Simulation summary

CaAu2Zn3 [P6/mmm], (21-30) surface; r2SCAN; specific surface energy 1.03 J m-2